Computed values

According to rev-vdW-DF2, acetone adsorbed on bare cubic TaN(100), distorted (adsorbed without dissociation, 0.65/nm²) (remark: the thin slab distorts; the surface is metastable, as it has a lower form) has a shortest bond from adsorbate O to surface Ta of 1.92 Å.